PBE run on AgIn2 (R3m), [11-20] axis strained by +1.5%, remaining dimensions unchanged finished: mean nearest-neighbour distance = 2.968 Å, minimum first-shell coordination distance d_min of In = 2.966 Å, longest center-to-vertex distance in the In coordination polyhedron = 3.506 Å
r2SCAN+D3(BJ) run on CdI2-type SnSe2, +3.6% shear, axes [1-100] and [0001] finished: mean nearest-neighbour distance = 2.708 Å, minimum first-shell coordination distance d_min of Sn = 2.708 Å, longest center-to-vertex distance in the Sn coordination polyhedron = 2.721 Å
PBE run on Bi2SeTe2, isolated sheet, uniaxial strain εyy = -1%, y in-plane and ⊥ shortest lattice vector finished: mean nearest-neighbour distance = 3.037 Å, vertical distance between the top and bottom atoms = 7.467 Å, minimum first-shell coordination distance d_min of Bi = 2.893 Å, longest center-to-vertex distance in the Bi coordination polyhedron = 3.278 Å, in-plane strain perpendicular to the loading direction = 0.292 %
PBEsol run on SnPb2S3 (Immm), +4.5% biaxial strain in the (001) plane, other dimensions held finished: mean nearest-neighbour distance = 2.972 Å, minimum first-shell coordination distance d_min of Pb = 2.993 Å, longest center-to-vertex distance in the Pb coordination polyhedron = 3.057 Å
r2SCAN run on Cu2MnSn (Cmcm), (100) biaxial strain, ε∥ = -2.25%, ε⊥ = 0 finished: mean nearest-neighbour distance = 2.630 Å, minimum first-shell coordination distance d_min of Cu = 2.603 Å, longest center-to-vertex distance in the Cu coordination polyhedron = 3.021 Å
PBEsol run on ordered In0.5Al0.25Ga0.25As (Pm), [100] axis strained by +1.5%, remaining dimensions unchanged finished: mean nearest-neighbour distance = 2.510 Å, minimum first-shell coordination distance d_min of Al = 2.465 Å, longest center-to-vertex distance in the Al coordination polyhedron = 2.486 Å
PBEsol run on LiC (P6_3/mmc) (remark: doubtful) finished: mean nearest-neighbour distance = 1.961 Å, unit-cell parameter a = 3.594 Å, lattice constant c = 3.921 Å, minimum distance from Li to any other atom = 1.961 Å
PBEsol run on Hg3Se2Te (P3m1), in the Cd3Se2Te lattice finished: mean nearest-neighbour distance = 2.669 Å, mean distance between the mercury site and the 4 closest atoms = 2.698 Å
PBEsol run on ScBi2FeO6 (R3), +6.75% shear, axes [11-20] and [0001] (remark: not the ground state) finished: mean nearest-neighbour distance = 2.039 Å, minimum first-shell coordination distance d_min of Bi = 2.232 Å, longest center-to-vertex distance in the Bi coordination polyhedron = 2.596 Å
r2SCAN run on Mg2Zn2SeTe3 (Fmm2), -1.5% uniaxial strain along [100], other dimensions held finished: mean nearest-neighbour distance = 2.570 Å, minimum first-shell coordination distance d_min of Zn = 2.491 Å, longest center-to-vertex distance in the Zn coordination polyhedron = 2.661 Å
PBEsol run on Pd3NiGe2Si2 (Pm), (001) biaxial strain, ε∥ = +2%, ε⊥ = 0 finished: mean nearest-neighbour distance = 2.421 Å, minimum first-shell coordination distance d_min of Pd = 2.369 Å, longest center-to-vertex distance in the Pd coordination polyhedron = 2.964 Å
PBEsol run on GeSiO4 (Cmmm), +3% uniaxial strain along [010], other dimensions held finished: mean nearest-neighbour distance = 1.817 Å, minimum first-shell coordination distance d_min of Si = 1.807 Å, longest center-to-vertex distance in the Si coordination polyhedron = 1.812 Å